Calculated properties

| formula | system | functional | remark | O 1s BE shift (initial state only) vs. mean O BE of the defect-free film [eV] | change in the atom's initial-state O 1s binding energy on introducing the defect [eV] |
|---|---|---|---|---|---|
| amorphous InGaZnO4 (a-InGaZnO4) | O atom (bonded to 2 In and 1 Ga; 2.21 Å from the defect) at an O vacancy holding two H (charge 0; as two H on metals; the missing O was bonded to 3 In and 1 Zn; nearest metals In at 1.8 Å, Zn at 2.0 Å, In at 2.2 Å, In at 2.6 Å and Ga at 3.5 Å) | r2SCAN | not checked against measurements; a learned potential made the glass; includes a lasting rearrangement of the glass; with the core hole its sign may differ | -0.28 | 0.09 |
| amorphous In-Ga-Zn-O (In:Ga:Zn = 3:1:2) | O atom (bonded to 2 In and 2 Zn; 3.76 Å from the defect) at an O vacancy holding one H (charge -1; as H on metal; the missing O was bonded to 3 In; nearest metals In at 1.5 Å, In at 2.2 Å, Ga at 2.5 Å, In at 2.7 Å and In at 3.5 Å) | r2SCAN | not checked against measurements; a learned potential made the glass; it may ionize in a larger cell; metals trap two of the electrons, and in HSE06 such forms are almost never as stable as charge +1; includes a lasting rearrangement of the glass; without the cell's charged background, about 0.2 eV higher per unit of positive charge; with the core hole its sign may differ | -0.11 | 0.04 |
| amorphous In-Zn mixed oxide with a molar In-to-Zn ratio of 2:1 | O atom (bonded to 3 In and 1 Zn; to 1 In and 2 Zn without the defect; 2.63 Å from the defect) at interstitial H (charge -1; as H on metal; nearest metals Zn at 1.6 Å, Zn at 1.7 Å, In at 3.0 Å, Zn at 3.3 Å and In at 3.4 Å) | r2SCAN | not checked against measurements; a learned potential made the glass; usually not the lowest form at this charge; without the cell's charged background, about 0.2 eV higher per unit of positive charge; with the core hole its sign may differ | -0.24 | -0.03 |
| amorphous In-Ga-Zn oxide (In:Ga:Zn = 4:1:1) | O atom (bonded to 4 In; 2.44 Å from the defect) at an O vacancy holding two H (charge 0; as two H on metals; the missing O was bonded to 3 In and 1 Ga; nearest metals In at 2.2 Å, In at 2.2 Å, In at 2.2 Å, Ga at 2.3 Å and In at 3.1 Å) | r2SCAN | not checked against measurements; a learned potential made the glass; with the core hole its sign may differ | -0.08 | 0.01 |
| amorphous In-Ga-Zn-O (In:Ga:Zn = 2:1:1) | O atom (bonded to 4 In; 2.70 Å from the defect) at an O vacancy holding one H (charge +1; as H on metal; the missing O was bonded to 3 In and 1 Zn; nearest metals In at 1.9 Å, In at 2.5 Å, Zn at 2.6 Å, In at 2.7 Å and In at 3.3 Å) | r2SCAN | not checked against measurements; a learned potential made the glass; includes a lasting rearrangement of the glass; without the cell's charged background, about 0.2 eV higher per unit of positive charge; with the core hole its sign may differ | 0.31 | -0.02 |
| amorphous In-Zn mixed oxide with a molar In-to-Zn ratio of 1:3 | O atom (bonded to 2 In and 2 Zn; 3.28 Å from the defect) at an O vacancy holding one H (charge -1; as H on metal; the missing O was bonded to 1 In and 3 Zn; nearest metals In at 1.4 Å, Zn at 1.8 Å, Zn at 2.1 Å, Zn at 2.7 Å and Zn at 3.3 Å) | r2SCAN | not checked against measurements; a learned potential made the glass; it may ionize in a larger cell; metals trap two of the electrons, and in HSE06 such forms are almost never as stable as charge +1; without the cell's charged background, about 0.2 eV higher per unit of positive charge; with the core hole its sign may differ | -0.05 | 0.04 |
| amorphous In-Ga-Zn oxide (In:Ga:Zn = 2:1:2) | O atom (bonded to 2 In and 2 Ga; to 1 In and 2 Ga without the defect; 3.27 Å from the defect) at interstitial H (charge -1; as a hydroxyl; nearest metals Zn at 2.3 Å, Ga at 2.5 Å, Ga at 2.5 Å, Zn at 2.6 Å and Zn at 2.8 Å) | r2SCAN | not checked against measurements; a learned potential made the glass; metals trap two of the electrons, and in HSE06 such forms are almost never as stable as charge +1; without the cell's charged background, about 0.2 eV higher per unit of positive charge; with the core hole its sign may differ | 0.48 | 0.09 |
| amorphous In-Ga mixed oxide with a molar In-to-Ga ratio of 1:2 | O atom (bonded to 2 In and 2 Ga; 3.68 Å from the defect) at an O vacancy (charge +2; the missing O was bonded to 2 In and 1 Ga; nearest metals Ga at 2.1 Å, In at 2.4 Å, In at 2.7 Å, Ga at 3.0 Å and Ga at 3.4 Å) | r2SCAN | not checked against measurements; a learned potential made the glass; without the cell's charged background, about 0.2 eV higher per unit of positive charge; with the core hole its sign may differ | 0.07 | -0.18 |